Simulation summary

trigonal Al₃Pt₂ [P3̄m1, trigonal] (at a pressure of 4 GPa) was studied in EAM (force field), where its mean atomic volume equals 15.9 Å3/atom.

Within PBE+D3(BJ), orthorhombic HgCdSeTe [Pmm2, orthorhombic] is found to have a mean atomic volume of 32.3 Å3/atom.

Within LDA, Cu is found to have a DOS near E_F (about ±0.2 eV) of 0.278 states/eV per atom, a mean magnitude of the group velocity on the Fermi surface of 11.48 10⁵ m/s, a G_Hill of 68.71 GPa, a Hill-averaged Young's modulus of 185.8 GPa, a stiffness matrix element C11 of 246.4 GPa and a stiffness matrix element C12 of 191.4 GPa. In experiments on it, the shear modulus is 46 GPa (99.90% pure), the Young's modulus is 123 GPa (approximate), the C11 is 168.3 GPa (fcc) and the C12 is 123 GPa (fcc, single crystal, 298 K).

Within GGA-PBE, an ultrathin sheet of Ga₃Ag₃Se₂STe₃ (remark: doubtful) is found to have a work function of 5.16 eV.

orthorhombic Ga₄As₃Bi [Pmm2, orthorhombic] ((001) biaxial strain, ε = +1.5%) was studied in RPBE, where its DOS near E_F (about ±0.2 eV) equals 0.010 states/eV per atom.

PbTiO2S [Pmm2] (at 9 GPa) was studied in WC (remark: doubtful: the gap is so narrow that the bands may be crossed or inverted), where its theoretical band gap equals 0.09 eV.

Within GGA-PBE, hexagonal TiTa₂N₃ [P6̄, hexagonal] (with the lattice vectors of Ta₂VN₃) is found to have a DOS near E_F (about ±0.2 eV) of 0.244 states/eV per atom.

rhombohedral LaCsCl₄ [R3̄m, rhombohedral] (at a pressure of 1.5 GPa) was studied in GGA-PBEsol, where its (V − V_0)/V_0 equals -5.355 %.